Calculations on the etch step (*Si)3SiH + I(g) → (*Si)3Si• + HI(g) (I• taking H) on (111) surface of silicon with every outermost atom terminated by a single hydrogen atom (1.15 nm² surface cell) with HSE06-D3(BJ)//r²SCAN+rVV10 with a CCSD(T) cluster correction (remark: this method missed its lab check on barriers; semilocal DFT tends to lower or remove radicals' barriers; the saddle may be that of another motion) yield an energy barrier from the adsorbed reactants to the transition state of 0.25 eV and an effective barrier (largest energy rise from an earlier to a later state along the pathway, including desorption) of 0.45 eV.
With r²SCAN+rVV10, we obtain for a gain peak (mostly the O-H stretch of weakly hydrogen-bonded OH bonded to Si) in the infrared difference spectrum (after less before, reacting groups only, field normal to the surface, 20 cm-1 line width) of the step O-H* + Si2Cl6 → O-Si(SiCl3)Cl2* + HCl (SiCl3 = trichlorosilyl) on a-SiO$_2$ surface at a coverage of 4.1 OH/nm² (cell area 1.5 nm²) (remark: such values missed their lab check in r2SCAN+rVV10; one small patch, and a learned potential made the glass; the product may have lower forms) a harmonic frequency of 3712 1/cm.